| Compound | Space group | Theory | Remark | Calculated E_gap [eV] |
|---|---|---|---|---|
| PbIn2I2Cl2 | C2/m | HSE06 hybrid DFT | - | 1.88 |
| orthorhombic NbMnAs | Pnma | r2SCAN meta-GGA | - | 0.00 |
| monoclinic KHS3 | P21 | HSE06 hybrid DFT | - | 2.84 |
| rhombohedral K4CdAsP | R3m | r2SCAN+rVV10 | - | 1.04 |
| Hf3IrSi3 | C2/m | r2SCAN meta-GGA | - | 0.00 |
| monoclinic Ca2GeO4 | P21/c | r2SCAN meta-GGA | - | 4.48 |
| rhombohedral CrV2MoO6 | R3 | HSE06 hybrid DFT | - | 2.23 |
| (XeF2)(IF5) | I4/m | HSE06 hybrid DFT | - | 4.88 |
| triclinic C18H12N4O4 | P-1 | HSE06 hybrid DFT | - | 4.04 |
| monoclinic Ca8AgIn2 | C2/m | r2SCAN meta-GGA | - | 0.00 |
| tetragonal PrCoIn5 | P4/mmm | r2SCAN meta-GGA | 4f levels left out | 0.00 |
| MgAuP | P3m1 | HSE06 hybrid DFT | - | 0.00 |
| tetragonal LaCu2ScO2Se2 | P4mm | HSE06 hybrid DFT | - | 1.85 |
| V2RuIr | Amm2 | r2SCAN meta-GGA | - | 0.00 |
| tetragonal TlPuSe4 | P4/nbm | r2SCAN+rVV10 | - | 0.27 |
| TlBiZn2Cl8 | R-3 | HSE06 hybrid DFT | - | 4.44 |